Computed values

Crystal; Case; Method; Remark; Result
vacuum-separated ZrO2 (111) slab containing 3 cation planes and constructed from the non-centrosymmetric orthorhombic structure (space group Pca2_1); polar along c, each face carrying 4 H2O per 46 Å² surface cell; PBEsol on r2SCAN+rVV10 geometries; "the same calculation in r2SCAN+rVV10 missed its lab check; includes the effect of the field from its faces' net charge"; energy change from the bare film (per H2O taken up, negative if favorable) -1.128 eV
vacuum-separated HfO2 (011) slab containing 8 cation planes and constructed from the non-centrosymmetric orthorhombic structure (space group Pca2_1); P ∥ c, F⁻(ads) on the P+ face and substitutional F_O on the P− face, 2 of each per 37 Å² cell; one-shot HSE06 on r2SCAN+rVV10 orbitals and geometries; "not checked against measurements; includes the effect of the field from its faces' net charge; it may have no barrier to the lower form; rough, as the bare film leaves this phase; only metastable"; energy change from the bare film (per pair of charges put on the faces, taking up HF and giving off H2O, negative if favorable) -1.310 eV